Calculated properties

gaseous MnMe(CO)2, name: dicarbonyl(methyl)manganese | ωB97M-V//ωB97X-D3(BJ) (remark: spin-contaminated) | anion relaxation energy (E_relaxed − E_neutral geometry): -0.37 eV
gaseous MoS3, name: molybdenum trisulfide | ωB97M-V//ωB97X-D3(BJ) | anion relaxation energy (E_relaxed − E_neutral geometry): -0.40 eV
gaseous MnH(CO)2, name: dicarbonylhydridomanganese | ωB97M-V//ωB97X-D3(BJ) (remark: a ground state's spin is unsure; spin-contaminated) | anion relaxation energy (E_relaxed − E_neutral geometry): -0.37 eV
gaseous AsOCl2, name: dichlorooxoarsenic | ωB97M-V//ωB97X-D3(BJ) | anion relaxation energy (E_relaxed − E_neutral geometry): -0.61 eV
gaseous CoO(OH), name: hydroxooxocobalt | ωB97M-V//ωB97X-D3(BJ) | anion relaxation energy (E_relaxed − E_neutral geometry): -0.07 eV
gaseous Mo(Me-amd), name: (N,N'-dimethylacetamidinato)molybdenum | ωB97M-V//ωB97X-D3(BJ) (remark: a ground state's spin is unsure) | anion relaxation energy (E_relaxed − E_neutral geometry): -0.18 eV
gaseous GeF4(OH2), name: aquatetrafluorogermanium | ωB97M-V//ωB97X-D3(BJ) | anion ΔE_relax (neutral geometry → loosely bound fragments): -1.58 eV
gaseous Ti(NEt2), name: (diethylamido)titanium | ωB97M-V//ωB97X-D3(BJ) (remark: a ground state's spin is unsure) | anion relaxation energy (E_relaxed − E_neutral geometry): -0.16 eV
gaseous NiO2, name: nickel dioxide | ωB97M-V//ωB97X-D3(BJ) (remark: a ground state's spin is unsure) | anion relaxation energy (E_relaxed − E_neutral geometry): -0.22 eV
gaseous SnCl3(NEtMe), name: trichloro(ethylmethylamido)tin | ωB97M-V//ωB97X-D3(BJ) | anion relaxation energy (E_relaxed − E_neutral geometry): -1.44 eV
gaseous FeOCl2, name: dichlorooxoiron | ωB97M-V//ωB97X-D3(BJ) | anion relaxation energy (E_relaxed − E_neutral geometry): -0.52 eV
gaseous TaCl3Br, name: bromotrichlorotantalum | ωB97M-V//ωB97X-D3(BJ) (remark: a ground state's spin is unsure) | anion relaxation energy (E_relaxed − E_neutral geometry): -0.29 eV
gaseous NiBr(NH2), name: amidobromonickel | ωB97M-V//ωB97X-D3(BJ) | anion relaxation energy (E_relaxed − E_neutral geometry): -0.02 eV
gaseous Nb(NtBu)Cl2, name: (tert-butylimido)dichloroniobium | ωB97M-V//ωB97X-D3(BJ) (remark: a ground state's spin is unsure; spin-contaminated) | anion relaxation energy (E_relaxed − E_neutral geometry): -0.21 eV
gaseous Nb(SH)2, name: bis(sulfanyl)niobium | ωB97M-V//ωB97X-D3(BJ) (remark: a ground state's spin is unsure) | anion relaxation energy (E_relaxed − E_neutral geometry): -0.19 eV
gaseous Fe(dmbd), name: (2,3-dimethylbutadiene)iron | ωB97M-V//ωB97X-D3(BJ) (remark: a ground state's spin is unsure; spin-contaminated; the ion may have a lower form) | anion relaxation energy (E_relaxed − E_neutral geometry): 0.05 eV
gaseous La(OMe), name: methoxolanthanum | ωB97M-V//ωB97X-D3(BJ) | anion relaxation energy (E_relaxed − E_neutral geometry): -0.01 eV
gaseous TiMe2, name: dimethyltitanium | ωB97M-V//ωB97X-D3(BJ) (remark: spin-contaminated) | anion relaxation energy (E_relaxed − E_neutral geometry): -0.02 eV
gaseous AlO2, name: aluminium dioxide | ωB97M-V//ωB97X-D3(BJ) | anion relaxation energy (E_relaxed − E_neutral geometry): -0.18 eV
gaseous GeCl3(OiPr), name: trichloro(isopropoxy)germane | ωB97M-V//ωB97X-D3(BJ) | anion relaxation energy (E_relaxed − E_neutral geometry): -1.50 eV
gaseous SnCl3(OSiH3), name: trichloro(siloxo)tin | ωB97M-V//ωB97X-D3(BJ) | anion relaxation energy (E_relaxed − E_neutral geometry): -1.34 eV
gaseous Fe(CO)3, name: tricarbonyliron | ωB97M-V//ωB97X-D3(BJ) (remark: a ground state's spin is unsure; spin-contaminated) | anion relaxation energy (E_relaxed − E_neutral geometry): -0.43 eV
gaseous Mo(C4H6)(CO)2, name: (butadiene)dicarbonylmolybdenum | ωB97M-V//ωB97X-D3(BJ) | anion relaxation energy (E_relaxed − E_neutral geometry): -0.19 eV
gaseous ZrCl2I, name: dichloroiodozirconium | ωB97M-V//ωB97X-D3(BJ) (remark: a ground state's spin is unsure; spin-contaminated) | anion relaxation energy (E_relaxed − E_neutral geometry): -0.22 eV
gaseous RuF, name: ruthenium monofluoride | ωB97M-V//ωB97X-D3(BJ) (remark: not a one-electron transition, so may not be a spectrum's first strong band) | anion relaxation energy (E_relaxed − E_neutral geometry): -0.05 eV
gaseous LaCl, name: lanthanum monochloride | ωB97M-V//ωB97X-D3(BJ) (remark: a ground state's spin is unsure; spin-contaminated) | anion relaxation energy (E_relaxed − E_neutral geometry): -0.06 eV
gaseous SnCl2(OtBu), name: (tert-butoxo)dichlorotin | ωB97M-V//ωB97X-D3(BJ) | anion relaxation energy (E_relaxed − E_neutral geometry): -0.86 eV
gaseous WF3, name: tungsten trifluoride | ωB97M-V//ωB97X-D3(BJ) (remark: a ground state's spin is unsure) | anion relaxation energy (E_relaxed − E_neutral geometry): -0.02 eV
gaseous PtF, name: platinum monofluoride | ωB97M-V//ωB97X-D3(BJ) | anion relaxation energy (E_relaxed − E_neutral geometry): 0.00 eV
gaseous Zr(NH2)2, name: diamidozirconium | ωB97M-V//ωB97X-D3(BJ) (remark: a ground state's spin is unsure; spin-contaminated) | anion relaxation energy (E_relaxed − E_neutral geometry): -0.09 eV
gaseous SbCl2, name: antimony dichloride | ωB97M-V//ωB97X-D3(BJ) (remark: a ground state's spin is unsure) | anion relaxation energy (E_relaxed − E_neutral geometry): -0.20 eV
gaseous Mo(O2CH)2, name: bis(formato)molybdenum | ωB97M-V//ωB97X-D3(BJ) (remark: a ground state's spin is unsure) | anion energy change on relaxation from the neutral geometry (with rearrangement): -0.11 eV